## NiPt4Co [P4/mmm, no. 123], +1.5% strain applied along the [100] axis
MACE-MPA-0 (machine-learned potential) results
strain-induced change in total energy: 2.389 meV per atom
stress along the uniaxial loading direction (positive for tension): 3.414 GPa

## WTa4 [R-3m, no. 166], -3% strain applied along the [11-20] axis
DFT (PBEsol) results
remark: doubtful
strain-induced change in total energy: 9.656 meV per atom

## RhRb3H6 [Fm-3m, no. 225], -0.8% strain applied along the [110] axis
WC results
strain-induced change in total energy: 0.089 meV per atom
stress along the uniaxial loading direction (positive for tension): -0.256 GPa

## PbPdF6 [R-3, no. 148], (0001)-plane biaxial strain: +2%
DFT (r2SCAN) results
strain-induced change in total energy: 0.815 meV per atom
mean in-plane stress σ_∥ (positive = tensile): 0.393 GPa

## dolomite MgCaC2O6 [R-3, no. 148], under uniaxial strain of +1.5% in the [0001] direction, other dimensions fixed
vdW-DF3-opt1 results
strain-induced change in total energy: 0.678 meV per atom
stress along the uniaxial loading direction (positive for tension): 1.669 GPa

## PtPd2Cs2Se4 [Fmmm, no. 69], (010)-plane biaxial strain: -0.75%
r2SCAN+D3(BJ) results
strain-induced change in total energy: 0.385 meV per atom
mean in-plane stress σ_∥ (positive = tensile): -0.290 GPa

## GaIrTiMg [F-43m, no. 216], -1% strain applied along the [111] axis
DFT (PBEsol) results
strain-induced change in total energy: 1.492 meV per atom
stress along the uniaxial loading direction (positive for tension): -2.989 GPa

## half-Heusler TiPtGe [F-43m], +3% biaxial strain in the (110) plane
DFT (PBEsol) results
strain-induced change in total energy: 24.04 meV per atom
mean in-plane stress σ_∥ (positive = tensile): 7.341 GPa

## Ga5In3P2As6 [R3m, no. 160], (0001)-plane biaxial strain: +1.6%
MACE-MPA-0+D3(BJ) (machine-learned potential) results
strain-induced change in total energy: 4.912 meV per atom
mean in-plane stress σ_∥ (positive = tensile): 1.969 GPa

## HgCd3Sb4As4 [R3m, no. 160], (0001)-plane biaxial strain: +3%
DFT (PBEsol) results
remark: doubtful
strain-induced change in total energy: 10.71 meV per atom

## Al3Ga2InAs6 [P3m1, no. 156], +4.5% (0001) biaxial strain, out-of-plane dimension fixed
DFT (r2SCAN) results
strain-induced change in total energy: 47.54 meV per atom
mean in-plane stress σ_∥ (positive = tensile): 6.436 GPa

## Ga4In2NP4As [P1, no. 1], (100)-plane biaxial strain: +1%
PET-OMAD-S+D3(BJ) (machine-learned potential) results
strain-induced change in total energy: 1.736 meV per atom
mean in-plane stress σ_∥ (positive = tensile): 1.385 GPa

## ilmenite-type ZnGeO3 [R-3], +3% biaxial strain in the (11-20) plane, other dimensions held
DFT (r2SCAN) results
strain-induced change in total energy: 21.50 meV per atom
mean in-plane stress σ_∥ (positive = tensile): 10.57 GPa

## AlB4N3P2 [R3m], -3% biaxial strain in the (0001) plane
GFN1-xTB (tight binding) results
strain-induced change in total energy: 24.14 meV per atom
mean in-plane stress σ_∥ (positive = tensile): -14.12 GPa

## ordered GaP0.2As0.8 [I-4m2, no. 119], (001)-plane biaxial strain: -1.6%
DFT (PBEsol) results
strain-induced change in total energy: 4.379 meV per atom
mean in-plane stress σ_∥ (positive = tensile): -2.024 GPa

## Sr3Ag2Mg2P4 [P-3m1], -2% biaxial strain in the (10-10) plane
DFT (r2SCAN) results
strain-induced change in total energy: 7.481 meV per atom
mean in-plane stress σ_∥ (positive = tensile): -2.651 GPa

## antiperovskite SnSr3O [Pm-3m, no. 221], +2.4% (001) biaxial strain, out-of-plane dimension fixed
HSEsol results
strain-induced change in total energy: 12.93 meV per atom
mean in-plane stress σ_∥ (positive = tensile): 2.916 GPa

## Al3Ga2P4As [Imm2, no. 44], (010)-plane biaxial strain: -2.4%
GFN1-xTB (tight binding) results
strain-induced change in total energy: 11.08 meV per atom
mean in-plane stress σ_∥ (positive = tensile): -3.445 GPa

## ZnMoO4 [P2/c], -4.5% biaxial strain in the (100) plane
DFT (r2SCAN) results
strain-induced change in total energy: 35.68 meV per atom
mean in-plane stress σ_∥ (positive = tensile): -12.08 GPa

## GaAlIn2P3As [Cm, no. 8], +1% (010) biaxial strain, out-of-plane dimension fixed
MACE-MPA-0+D3(BJ) (machine-learned potential) results
strain-induced change in total energy: 2.761 meV per atom
mean in-plane stress σ_∥ (positive = tensile): 1.827 GPa

## dhcp Pd, under uniaxial strain of +1.6% in the [11-20] direction, other dimensions fixed
MACE-MPA-0 (machine-learned potential) results
strain-induced change in total energy: 2.379 meV per atom
stress along the uniaxial loading direction (positive for tension): 2.952 GPa

## InCdPS [R3m, no. 160], -1.2% strain applied along the [0001] axis
PET-OMAD-S (machine-learned potential) results
strain-induced change in total energy: 0.977 meV per atom
stress along the uniaxial loading direction (positive for tension): -1.037 GPa

## AlBN2 [P-4m2, no. 115], (001)-plane biaxial strain: +1%
DFT (LDA) results
strain-induced change in total energy: 2.480 meV per atom
mean in-plane stress σ_∥ (positive = tensile): 5.116 GPa

## Al3GaAs3Sb [Cm, no. 8], -1.5% (100) biaxial strain, out-of-plane dimension fixed
DFT (PBEsol) results
strain-induced change in total energy: 5.812 meV per atom
mean in-plane stress σ_∥ (positive = tensile): -2.646 GPa